Relaxed structures from a DFT study of interstitial Li at the As core of the 30° Shockley partial in BAs (F-43m)

They can include metastable forms and reference structures, such as a clean host or a free molecule. Learned potentials proposed many of the starting structures, and made any amorphous part.

The defect in the dipole's cell (As288B288Li, charge -1), relaxed in r2SCAN:
577
Lattice="18.0959 -16.6167 0.8433 17.1672 16.6167 -0.6945 0 0 13.5337" pbc="T T T"
As 10.557 7.947 -0.266
B 12.531 8.635 -0.168
B 24.263 8.649 -0.211
B 14.583 3.105 -0.055
As 14.531 5.178 -0.112
As 20.402 5.182 -0.092
B 16.487 5.867 -0.09
B 22.34 5.881 -0.136
As 16.469 7.94 -0.103
As 22.323 7.944 -0.146
B 18.424 8.628 -0.099
As 12.547 10.719 -0.146
As 18.431 10.7 -0.076
B 14.523 11.398 -0.084
B 20.384 11.391 -0.097
As 18.514 2.415 -0.018
B 20.448 3.113 -0.045
As 14.57 13.473 -0.015
As 20.415 13.463 -0.045
B 16.542 14.168 0.01
As 10.882 -0.377 0.144
As 16.676 -0.351 0.092
B 12.791 0.331 0.078
B 18.602 0.343 0.069
B 10.948 -2.456 0.247
B 22.658 -2.407 0.225
As 24.713 -5.855 0.38
B 9.054 -5.268 0.392
As 9.051 -3.228 0.372
As 26.689 -3.018 0.422
As 7.097 -5.92 0.496
B 26.685 -5.131 0.472
B 5.195 -2.462 0.599
As 5.276 -0.367 0.721
B 28.708 -2.374 0.775
B 3.363 0.346 0.803
As 34.754 -0.353 0.974
B 32.845 0.354 1.021
As 3.553 2.429 1
B 5.564 3.095 1.075
As 28.852 -0.295 1.157
As 5.601 5.179 1.152
B 29.114 3.186 1.298
As 29.141 5.234 1.327
B 7.586 5.849 1.317
B 25.254 5.918 1.444
B 9.569 8.659 1.39
As 9.652 2.357 1.499
As 27.181 2.524 1.488
As 11.568 5.168 1.496
As 23.324 5.198 1.542
As 13.52 7.944 1.541
As 25.243 7.967 1.451
As 8.051 -0.519 1.607
As 21.438 2.423 1.647
B 11.61 3.089 1.566
B 23.362 3.131 1.584
As 17.474 5.177 1.611
B 13.532 5.866 1.559
B 19.42 5.868 1.6
As 19.401 7.937 1.589
B 15.486 8.631 1.584
B 21.347 8.627 1.558
As 15.497 10.707 1.609
As 21.347 10.691 1.577
B 17.461 11.396 1.626
B 21.536 0.351 1.731
As 15.58 2.413 1.663
B 17.523 3.106 1.661
As 17.502 13.47 1.687
B 19.462 14.167 1.676
B 17.745 -13.471 1.845
As 13.754 -0.358 1.8
As 19.605 -0.347 1.764
As 25.399 -0.294 1.753
B 9.882 0.305 1.809
B 15.684 0.341 1.769
As 15.788 -14.172 1.855
As 17.797 -11.4 1.907
B 19.76 -10.709 1.924
As 19.781 -8.636 1.95
B 15.869 -7.943 1.947
As 15.854 -5.875 1.936
B 17.801 -5.183 1.924
As 11.919 -3.136 1.943
As 17.757 -3.112 1.875
B 13.845 -2.43 1.883
B 19.701 -2.419 1.872
B 13.916 -10.696 1.96
As 13.922 -8.634 1.978
B 21.746 -7.95 1.993
As 21.741 -5.871 1.975
B 11.951 -5.204 1.988
B 23.703 -5.173 2.036
As 23.67 -3.093 1.966
B 25.622 -2.357 2.022
As 25.698 -8.666 2.138
B 10.027 -7.972 2.074
As 10.018 -5.921 2.076
B 8.086 -2.531 2.067
As 27.68 -5.857 2.208
B 6.125 -5.245 2.219
As 6.138 -3.191 2.242
B 27.167 0.572 2.175
B 29.665 -5.194 2.377
B 6.332 0.316 2.434
As 29.706 -3.113 2.452
B 31.709 -2.44 2.528
As 2.382 -0.355 2.484
B 0.461 0.35 2.54
As 31.898 -0.355 2.698
B 30.024 0.349 2.778
As 6.555 2.379 2.772
As 30.08 2.452 2.929
B 28.169 5.93 3.038
B 8.58 3.024 3.093
B 26.209 3.291 3.14
As 8.58 5.132 3.057
As 26.209 5.296 3.133
As 10.556 7.949 3.118
B 10.556 5.85 3.152
B 22.346 5.878 3.246
As 22.325 7.941 3.237
B 12.53 8.637 3.218
B 24.269 8.632 3.174
As 12.545 10.722 3.24
As 12.623 2.398 3.307
As 24.328 2.461 3.279
B 14.575 3.102 3.33
B 20.453 3.11 3.337
As 14.528 5.175 3.272
As 20.406 5.18 3.291
B 16.484 5.866 3.293
As 16.468 7.939 3.28
B 18.424 8.629 3.284
As 18.432 10.701 3.307
B 14.522 11.4 3.304
B 20.387 11.391 3.288
As 20.418 13.464 3.341
B 18.615 0.343 3.448
B 24.363 0.37 3.392
As 18.518 2.415 3.364
As 14.566 13.476 3.374
B 16.541 14.169 3.398
As 18.7 -14.175 3.521
B 20.678 -13.477 3.542
As 10.817 -0.38 3.537
As 16.68 -0.35 3.47
As 22.48 -0.335 3.46
B 12.75 0.327 3.479
B 14.847 -13.463 3.575
As 14.881 -11.395 3.629
As 20.734 -11.404 3.613
B 16.831 -10.705 3.61
As 16.845 -8.635 3.633
B 18.799 -7.945 3.637
As 18.788 -5.874 3.625
B 14.871 -5.186 3.627
B 20.742 -5.184 3.646
As 14.828 -3.117 3.581
As 20.699 -3.112 3.589
B 10.942 -2.452 3.638
B 16.765 -2.421 3.554
B 22.645 -2.406 3.611
B 22.714 -10.729 3.676
As 11.004 -8.639 3.747
As 22.736 -8.644 3.699
B 12.946 -7.944 3.681
As 12.931 -5.882 3.672
B 24.71 -7.955 3.796
As 24.715 -5.857 3.762
B 9.037 -5.252 3.792
As 9.044 -3.201 3.786
As 26.703 -3.033 3.799
Li 7.473 -1.242 3.826
As 7.094 -5.928 3.886
B 26.69 -5.139 3.852
B 5.199 -2.458 3.998
B 27.228 0.567 3.998
B 28.735 -2.392 4.137
As 5.255 -0.341 4.128
B 3.35 0.361 4.186
As 34.749 -0.354 4.379
As 28.983 -0.318 4.417
B 32.826 0.351 4.43
As 3.547 2.44 4.382
B 5.557 3.103 4.456
As 5.599 5.184 4.536
B 29.134 3.194 4.645
As 27.213 2.516 4.717
As 29.147 5.238 4.695
B 7.585 5.849 4.701
B 9.567 8.659 4.776
As 9.626 2.346 4.884
As 11.561 5.16 4.881
As 23.322 5.2 4.934
B 13.528 5.861 4.943
B 25.252 5.921 4.858
As 13.518 7.94 4.924
As 25.242 7.969 4.857
B 21.346 8.626 4.942
As 25.526 -0.279 5.013
As 15.58 2.412 5.044
As 21.434 2.424 5.039
B 11.595 3.078 4.951
B 17.523 3.105 5.042
B 23.356 3.133 4.975
As 17.473 5.176 4.993
B 19.42 5.867 4.982
As 19.399 7.935 4.971
B 15.485 8.628 4.967
As 15.498 10.703 4.991
As 21.345 10.689 4.964
B 17.462 11.393 5.009
B 15.685 0.34 5.146
B 21.518 0.35 5.137
As 17.505 13.467 5.069
B 19.464 14.166 5.06
As 15.784 -14.173 5.245
B 17.745 -13.473 5.233
As 13.755 -0.359 5.178
As 19.595 -0.348 5.163
B 9.796 0.294 5.214
As 17.797 -11.401 5.291
B 13.919 -10.693 5.337
B 19.761 -10.711 5.308
As 19.782 -8.635 5.333
B 15.87 -7.942 5.329
As 15.854 -5.875 5.318
B 17.8 -5.183 5.307
As 11.916 -3.135 5.332
As 17.756 -3.113 5.258
As 23.683 -3.082 5.344
B 13.844 -2.43 5.269
B 19.698 -2.42 5.257
As 13.924 -8.632 5.358
B 21.748 -7.948 5.375
As 21.744 -5.868 5.357
B 11.95 -5.203 5.372
B 23.71 -5.167 5.417
B 25.647 -2.345 5.385
As 25.697 -8.666 5.523
B 10.026 -7.971 5.46
As 10.017 -5.92 5.465
As 27.676 -5.855 5.595
B 6.12 -5.247 5.604
B 8.066 -2.532 5.57
As 6.129 -3.193 5.662
B 29.659 -5.188 5.766
As 29.693 -3.102 5.846
B 6.25 0.326 5.849
B 31.69 -2.433 5.918
As 2.395 -0.356 5.876
B 0.483 0.351 5.922
As 8.086 -0.512 6.034
As 31.802 -0.341 6.109
B 29.853 0.384 6.197
As 6.529 2.388 6.161
As 30.031 2.466 6.317
As 8.575 5.129 6.443
B 28.178 5.906 6.415
B 8.567 3.02 6.479
B 26.27 3.118 6.511
As 26.244 5.201 6.509
B 10.553 5.847 6.536
As 10.555 7.945 6.501
B 22.34 5.88 6.63
As 22.322 7.943 6.622
B 12.53 8.633 6.599
B 24.262 8.647 6.558
As 12.546 10.718 6.62
B 24.513 0.382 6.739
As 12.626 2.395 6.689
As 18.514 2.415 6.747
As 24.35 2.442 6.654
B 14.577 3.102 6.712
B 20.448 3.112 6.721
As 14.528 5.175 6.655
As 20.402 5.181 6.675
B 16.485 5.865 6.677
As 16.467 7.938 6.664
B 18.422 8.627 6.668
As 18.429 10.699 6.692
B 14.523 11.398 6.682
B 20.381 11.389 6.674
As 14.569 13.473 6.75
As 20.41 13.462 6.731
As 22.561 -0.337 6.82
B 18.602 0.342 6.832
B 16.542 14.168 6.775
As 18.707 -14.175 6.906
B 20.68 -13.476 6.931
B 16.765 -2.423 6.937
As 10.859 -0.38 6.934
As 16.677 -0.351 6.851
B 12.781 0.325 6.866
B 14.824 -13.47 6.961
As 14.873 -11.398 7.013
As 20.736 -11.403 6.999
B 16.827 -10.708 6.993
As 16.844 -8.636 7.016
B 18.799 -7.945 7.02
As 18.789 -5.873 7.007
B 14.872 -5.19 7.009
B 20.746 -5.182 7.028
As 14.831 -3.121 6.963
As 20.705 -3.108 6.969
B 10.936 -2.459 7.032
B 22.659 -2.407 6.99
B 22.713 -10.726 7.06
As 11.005 -8.658 7.125
As 22.735 -8.642 7.083
B 12.946 -7.953 7.063
As 12.932 -5.89 7.053
As 24.713 -5.855 7.147
B 24.709 -7.953 7.18
B 9.05 -5.268 7.19
B 26.685 -5.131 7.238
As 9.038 -3.228 7.201
As 26.689 -3.018 7.189
As 7.094 -5.923 7.273
B 5.188 -2.463 7.388
B 28.708 -2.374 7.542
As 5.255 -0.366 7.515
B 3.354 0.348 7.594
As 34.756 -0.354 7.738
B 32.846 0.354 7.785
As 3.545 2.433 7.773
B 5.549 3.112 7.846
As 28.852 -0.294 7.922
As 5.595 5.189 7.923
B 29.115 3.185 8.063
As 29.141 5.233 8.09
B 7.582 5.851 8.086
B 25.254 5.914 8.21
As 25.244 7.961 8.217
B 9.568 8.659 8.157
As 9.63 2.343 8.271
As 27.181 2.524 8.254
B 11.6 3.076 8.334
As 11.562 5.159 8.264
As 23.324 5.196 8.308
B 13.528 5.861 8.326
As 13.517 7.941 8.308
B 21.344 8.623 8.326
As 21.342 10.684 8.348
As 15.584 2.412 8.427
As 21.438 2.422 8.413
B 17.525 3.106 8.426
B 23.362 3.129 8.35
As 17.474 5.176 8.377
B 19.42 5.867 8.367
As 19.398 7.934 8.356
B 15.483 8.629 8.351
As 15.494 10.705 8.376
B 17.457 11.394 8.393
B 19.45 14.166 8.446
As 19.606 -0.348 8.528
As 25.398 -0.294 8.52
B 15.7 0.34 8.531
B 21.536 0.35 8.496
As 17.495 13.468 8.454
As 15.788 -14.172 8.621
B 17.745 -13.471 8.612
As 17.759 -3.113 8.64
B 19.702 -2.42 8.637
As 13.781 -0.361 8.559
B 9.838 0.292 8.634
As 17.797 -11.4 8.673
B 13.916 -10.697 8.725
B 19.76 -10.71 8.691
As 13.923 -8.636 8.743
As 19.78 -8.636 8.716
B 15.869 -7.944 8.712
As 15.856 -5.876 8.701
As 21.74 -5.871 8.741
B 17.802 -5.184 8.689
As 11.927 -3.145 8.712
As 23.67 -3.093 8.733
B 13.852 -2.434 8.651
B 10.034 -7.993 8.837
B 21.746 -7.95 8.759
As 10.031 -5.952 8.842
B 11.956 -5.214 8.755
B 23.703 -5.173 8.803
B 25.622 -2.357 8.789
As 25.697 -8.665 8.906
B 8.058 -2.577 8.929
B 27.166 0.572 8.941
As 27.679 -5.856 8.975
B 6.116 -5.253 8.99
As 6.121 -3.202 9.038
B 29.665 -5.194 9.144
As 29.705 -3.113 9.218
B 6.237 0.328 9.221
B 31.708 -2.44 9.294
As 8.056 -0.565 9.255
As 2.363 -0.355 9.262
B 0.449 0.351 9.31
As 31.898 -0.354 9.463
B 30.023 0.349 9.544
As 6.532 2.391 9.543
As 30.08 2.453 9.695
As 8.576 5.134 9.826
B 28.172 5.922 9.804
B 8.573 3.026 9.862
B 26.209 3.289 9.907
As 26.209 5.293 9.9
B 10.555 5.85 9.919
As 10.555 7.948 9.885
B 24.269 8.623 9.94
As 24.327 2.46 10.046
As 14.531 5.176 10.037
B 22.345 5.875 10.013
As 16.467 7.938 10.046
As 22.324 7.936 10.004
B 12.529 8.636 9.985
As 12.544 10.722 10.007
As 12.636 2.399 10.069
As 18.52 2.414 10.13
B 14.584 3.104 10.095
B 20.454 3.109 10.103
As 20.406 5.178 10.058
B 16.486 5.866 10.059
B 18.422 8.627 10.051
As 18.427 10.698 10.074
B 14.52 11.4 10.071
B 20.379 11.388 10.055
As 14.563 13.476 10.141
As 20.405 13.459 10.11
As 16.691 -0.351 10.236
As 22.48 -0.336 10.227
B 12.812 0.329 10.235
B 18.622 0.343 10.214
B 24.363 0.369 10.159
B 16.536 14.169 10.165
As 18.697 -14.175 10.291
B 14.846 -13.463 10.342
B 20.674 -13.476 10.315
As 14.837 -3.121 10.346
B 16.771 -2.423 10.32
As 10.913 -0.384 10.308
As 14.881 -11.395 10.396
As 20.732 -11.403 10.383
B 16.831 -10.705 10.377
B 22.711 -10.725 10.447
As 16.845 -8.635 10.4
B 12.95 -7.95 10.447
B 18.799 -7.945 10.404
As 12.938 -5.889 10.438
As 18.788 -5.874 10.391
B 14.876 -5.189 10.393
B 20.742 -5.185 10.413
As 20.699 -3.113 10.356
B 10.947 -2.471 10.407
B 22.645 -2.407 10.378
As 11.01 -8.652 10.513
As 22.734 -8.641 10.468
As 24.715 -5.856 10.529
As 9.056 -3.282 10.55
B 24.709 -7.954 10.564
B 9.061 -5.307 10.554
B 26.69 -5.138 10.619
As 26.703 -3.032 10.566
As 7.098 -5.941 10.65
B 5.179 -2.464 10.758
B 27.228 0.567 10.765
B 28.735 -2.392 10.904
As 5.223 -0.362 10.879
B 3.333 0.353 10.967
As 34.74 -0.353 11.148
As 28.983 -0.318 11.184
B 32.82 0.352 11.198
As 3.544 2.435 11.155
B 5.555 3.106 11.231
As 5.597 5.186 11.307
B 29.134 3.193 11.414
As 27.213 2.516 11.485
As 29.147 5.237 11.465
B 7.584 5.851 11.47
B 9.567 8.66 11.543
As 9.653 2.357 11.648
As 11.568 5.166 11.646
B 25.252 5.917 11.625
As 25.244 7.964 11.624
B 11.614 3.088 11.714
B 23.356 3.132 11.742
As 23.322 5.198 11.702
B 13.533 5.865 11.709
B 19.421 5.868 11.749
As 13.52 7.942 11.691
As 19.4 7.935 11.738
B 15.486 8.629 11.734
B 21.346 8.625 11.707
As 21.345 10.688 11.727
As 25.525 -0.279 11.78
As 15.586 2.413 11.811
As 21.433 2.423 11.806
B 17.527 3.106 11.809
As 17.475 5.177 11.76
As 15.498 10.703 11.759
B 17.46 11.393 11.776
As 17.5 13.466 11.837
B 19.455 14.165 11.826
As 8.08 -0.568 11.926
As 13.784 -0.36 11.944
As 19.596 -0.348 11.932
B 15.704 0.341 11.914
B 21.518 0.35 11.906
As 15.782 -14.173 12.013
B 17.742 -13.472 12.002
As 17.757 -3.113 12.027
B 13.855 -2.433 12.032
B 19.699 -2.42 12.025
B 9.906 0.306 11.967
As 17.795 -11.4 12.059
B 13.919 -10.694 12.105
B 19.759 -10.709 12.077
As 13.925 -8.634 12.127
As 19.781 -8.635 12.101
B 15.87 -7.942 12.097
B 21.747 -7.947 12.144
As 15.855 -5.876 12.086
As 21.744 -5.867 12.125
B 11.957 -5.213 12.138
B 17.801 -5.184 12.075
As 11.93 -3.145 12.094
As 23.683 -3.081 12.111
B 10.034 -7.991 12.228
As 10.031 -5.95 12.228
B 23.71 -5.167 12.184
B 8.079 -2.58 12.235
B 25.647 -2.344 12.153
As 25.696 -8.665 12.29
As 27.676 -5.854 12.362
B 6.121 -5.247 12.364
As 6.132 -3.192 12.401
B 29.659 -5.188 12.533
As 29.693 -3.102 12.614
As 2.377 -0.357 12.642
B 6.305 0.309 12.554
B 31.689 -2.433 12.686
B 0.471 0.351 12.691
As 31.8 -0.341 12.878
As 6.556 2.375 12.917
B 29.852 0.384 12.966
As 30.03 2.466 13.086
B 8.586 3.022 13.244
As 8.581 5.131 13.207
B 28.178 5.906 13.188
B 26.27 3.119 13.279
As 26.244 5.201 13.277
B 10.558 5.85 13.301
As 24.35 2.442 13.422
B 24.514 0.382 13.507
As 12.635 2.402 13.453
As 22.561 -0.336 13.588
As 18.705 -14.175 13.674
B 14.823 -13.469 13.729
B 20.68 -13.475 13.699
As 14.831 -3.12 13.732
As 20.705 -3.107 13.738
B 16.765 -2.423 13.705
As 14.872 -11.398 13.781
As 20.735 -11.403 13.766
B 16.826 -10.707 13.761
B 22.713 -10.727 13.83
As 16.843 -8.635 13.784
B 12.947 -7.953 13.832
B 18.799 -7.945 13.788
As 12.933 -5.89 13.824
As 18.789 -5.872 13.775
B 14.872 -5.189 13.778
B 20.746 -5.182 13.796
As 11.005 -8.658 13.9
As 22.735 -8.642 13.851
B 24.709 -7.953 13.947
